When the point defect Ga_Cd in α-anhydrous cadmium sulfate (1 in every 4 substituted) is calculated with DFT (PBE), the substitutional energy is 1.18 eV. We ran optB88-vdW on Ca$_{Sr}$ in SrAl$_{4}$ (I4/mmm, No. 139) (1 in 5) and found that its density of states within about 0.4 eV of the Fermi energy is 0.286 states/eV per atom. We ran WC on Zr substituting for Nb in TaNbO5 (P2/m) (1 in 4) (remark: doubtful: it includes the strain energy of another functional's geometry) and found that its substitutional energy is 0.03 eV. We ran DFT (PBEsol) on a neutral Y interstitial in Y10Ge3Si3 (P-62m) (32-atom cell) and found that its density of states within about 0.4 eV of the Fermi energy is 0.793 states/eV per atom. We ran DFT (PBEsol) on the Zr$_{3}$WRu$_{2}$Si$_{3}$ (010) surface (Amm2, No. 38) (5.9 Å film) and found that its density of states within about 0.2 eV of the Fermi energy is 0.944 states/eV per atom. We ran PET-OMAD-S (machine-learned potential) on a two-dimensional crystal of SnPt$_{2}$Se$_{6}$ (C2/m, No. 12) (1 layer) (remark: doubtful: it includes the strain energy of another functional's geometry) and found that its formation energy per atom is -0.38 eV/atom. We ran LDA+U on the Cs$_{2}$NaFeF$_{6}$ (110) surface (Fm$\bar{3}$m, No. 225) (9.2 Å film) and found that its highest spin magnetic moment among all atomic sites is 4.251 Bohr magnetons. When Cl substituting for O (4-fold site) in SrPbTi2O6 (P4mm) (16.7% Cl) is calculated with HSE06 hybrid DFT, the calculated E$_{LUMO}$ − E$_{HOMO}$ is 1.573 eV, the M$_{tot}$ per cell is 1 Bohr magnetons and the highest spin magnetic moment among all atomic sites is 0.842 Bohr magnetons.